{"formula": "alpha-quartz SiO2", "sg": "P3221", "case": "pair made of a Hf atom occupying a Si lattice site and a Hf atom occupying a Si lattice site, charge +1, spin 1/2, about C1 symmetry, nucleus: Hf with 4 O at 1.90 to 2.08 Å, part of the defect, 2.08 Å from the atom with the most spin", "xc": "HSE06", "net spin on the atom (in its Voronoi cell) [electrons]": -0.003, "net s spin on the atom (in its PAW sphere) [electrons]": -0.001, "net p spin on the atom (in its PAW sphere) [electrons]": 0.001, "net d spin on the atom (in its PAW sphere) [electrons]": -0.009}
{"formula": "Mg at the Σ5 symmetric tilt grain boundary on the (310) plane with [001] tilt axis in fcc Ir", "case": "substituting for Ir 2.3 Å from the boundary plane, one solute atom per 0.94 nm²", "xc": "r²SCAN", "remark": "this method missed its lab check", "segregation energy from a substitutional site in bulk Ir (negative if bound) [eV]": 0.00}
{"formula": "diamond cubic Si", "sg": "Fd-3m", "case": "pair made of C at a substitutional site and C at a substitutional site, net spin 0 μB at charge 0 and 1 μB at charge -1", "xc": "HSE06", "remark": "the spin is unsure; may be a broken-symmetry spin state; the pair isn't bound at some charges", "mass-weighted displacement ΔQ between the charge states (0/-1) [amu^½ Å]": 0.83, "largest displacement of an atom between the charge states (0/-1) [Å]": 0.10}
{"formula": "amorphous 3:1:1 indium-gallium-zinc oxide", "case": "Zn atom (bonded to 4 O; 2.76 Å from the defect) at interstitial H (charge -1; as a hydroxyl; nearest metals Ga at 2.5 Å, In at 2.6 Å, In at 2.7 Å, Zn at 2.8 Å and In at 2.8 Å)", "xc": "r²SCAN", "remark": "not checked against measurements; a learned potential made the glass; it may ionize in a larger cell; metals trap two of the electrons, and in HSE06 such forms are almost never as stable as charge +1; without the cell's charged background, about 0.2 eV higher per unit of positive charge; with the core hole its sign may differ", "initial-state Zn 1s binding-energy shift (relative to its element's mean in the defect-free film) [eV]": 0.78, "initial-state Zn 1s binding-energy shift (relative to the same atom without the defect) [eV]": 0.35}
{"formula": "MoCl4 adsorbed on Mo(321) precovered with 5.4 Si per nm²", "case": "1.11 nm² cell", "xc": "r2SCAN+rVV10//rev-vdW-DF2", "remark": "the same calculation in rev-vdW-DF2 missed its lab check on clean surfaces; it may split as it lands; an adsorbed state may be short-lived", "change in adsorption energy from the clean surface (positive if weaker) [eV]": 2.48}
{"formula": "periclase (MgO)", "case": "pair made of a Li atom occupying a Mg lattice site and a vacancy on the Mg sublattice, charge -1, spin 1, about C2v symmetry, nucleus: O with 5 Mg at 2.02 to 2.07 Å, 3.06 Å from the atom with the most spin, mean of 2 alike", "xc": "HSE06", "net p spin on the atom (in its PAW sphere) [electrons]": 0.056}
{"formula": "pristine Ni(111)", "case": "ordered monolayer of the phosphonic acid C11H26NO3P (R-PO(OH)2 → RPO3H* + ½ H2, R = 11-aminoundecyl), 4.81 molecules per nm², 1 per cell", "xc": "rev-vdW-DF2", "remark": "not checked against measurements", "reaction energy per molecule (from the uncoated surface and the gas, negative if favourable) [eV]": -2.43, "reaction energy per area (from the uncoated surface and the gas, negative if favourable) [eV/nm²]": -11.7, "work function of the uncoated surface [eV]": 5.36}
{"formula": "inward diffusion of C at the Si-terminated ZrSi2(021) surface", "case": "axes c < a < b, 1.6 C atoms/nm², from its most stable site up to 2.58 Å deep to that 2.58 to 5.16 Å deep", "xc": "BEEF-vdW + harmonic transition-state theory on rescaled rev-vdW-DF2 geometries and vibrations", "remark": "not checked against measurements; a host atom moved far off its site", "log10 of the rate constant in s⁻¹ (200 °C)": -11.7, "log10 of the rate constant in s⁻¹ (300 °C)": -7.4, "log10 of the rate constant in s⁻¹ (400 °C)": -4.4}
{"formula": "Pt at the Cu Σ3 (112)[1-10] symmetric tilt GB (fcc)", "case": "one solute atom per 0.63 nm²", "xc": "RPBE", "remark": "the same calculation in r2SCAN missed its lab check", "segregation energy from a substitutional site in bulk Cu (negative if bound) (most stable site) [eV]": -0.08}
{"formula": "OH-terminated m-HfO2(-111) (terminal OH: 2.3 nm⁻², bridging OH: 2.3 nm⁻²)", "case": "O atom (in C8H10O2Ru; bonded to C) of the adsorbed product of the step Ru(dmbd)(CO)3 → Ru(dmbd)(CO)2* + CO (dmbd = 2,3-dimethylbutadiene), coverage 0.76 per nm²", "xc": "HSE06 ΔSCF on r2SCAN+rVV10 geometries", "remark": "its lab check passed, but had no case like this; the product may have lower forms", "core-level O 1s binding energy (from the vacuum level of the adsorbate-free surface, calibrated to one measured line) [eV]": 538.28, "core-level O 1s binding-energy shift (relative to the substrate's own line) [eV]": 3.08}
{"formula": "the third intermediate in the aqueous cleavage of the Si-N bond of Si(CH3)(NH2)2-NHSiH3 (a cluster model of SiCN) by water (helped by NH3)", "case": "3 further explicit waters, etchant at 1 mol/L, associative path; at this point: adduct", "xc": "ωB97M-V/SMD//B3LYP-D4", "Si-N Wiberg bond order (bond to the leaving group)": 0.42, "intrinsic atomic orbital charge on the central Si [e]": 1.66, "intrinsic atomic orbital charge on the leaving N [e]": -0.95, "Si-O Wiberg bond order (new bond)": 0.74}
{"formula": "the reaction Rh(hfac)(CO)2* → Rh(CO)2* + hfac* on Rh(211) precovered with 5.6 Al per nm²", "case": "1.78 nm² cell, hfac: hexafluoroacetylacetonate", "xc": "RPBE//rev-vdW-DF2", "remark": "it binds differently on the clean surface; DFT didn't follow the whole path; the clean surface's value is doubtful", "energy of the transition state less that on the clean surface, both relative to the gas [eV]": 0.18}